{"compound": "TlAg₅Y₆", "space_group": "Cmmm", "method": "r2SCAN", "calculated density [g/cm3]": 7.24, "energy above the convex hull of competing phases [meV per atom]": 7, "cohesive energy [eV atom⁻¹]": 3.78, "total DOS at the Fermi energy [per eV per atom]": 0.55}
{"compound": "PbSr₃F₈", "space_group": "I4/mmm", "method": "HSE06", "calculated direct band gap [eV]": 7.11}
{"compound": "tetradymite Bi₂Te₂S", "method": "a fit to the RPA's screening (on r²SCAN's bands)", "range-separation parameter μ [Å⁻¹]": 1.17}
{"compound": "PdNbB(010) surface", "space_group": "Cmcm", "method": "r2SCAN", "hydrogen adsorption energy calculated with the r²SCAN functional [eV]": -0.501}
{"compound": "NiHf₄Ge₄", "space_group": "C2/m", "method": "r2SCAN", "calculated density [g/cm3]": 11.48, "energy above the convex hull of competing phases [meV per atom]": 45, "cohesive energy [eV atom⁻¹]": 5.79, "total DOS at the Fermi energy [per eV per atom]": 0.48}
{"compound": "AlCu₃(021) surface", "space_group": "Pmmn", "method": "r2SCAN", "vacuum work function [eV]": 4.71}
{"compound": "Al₂Ni₅Fe(041) surface", "space_group": "Pbam", "method": "r2SCAN", "H₂O adsorption energy ΔE_ads in the molecular state from r2SCAN [eV]": -0.52}
{"compound": "Sc₂GeS(100) surface", "space_group": "I4₁/amd", "system": "slab: large", "method": "the study of adsorption in HSE06+D4 (starting from r²SCAN+rVV10's structures)", "H* adsorption energy ΔE_ads (hybrid DFT, HSE06+D4) [eV]": -0.14}